Calculated properties

formula & symmetry & case & method & ΔH relative to R$\bar{3}$ [meV per atom] \\
\hline
Sr$_2$SbTaO$_6$ & Fm$\bar{3}$m & at 6 GPa & PET-OMAD-S (machine-learned potential) & 107.5 \\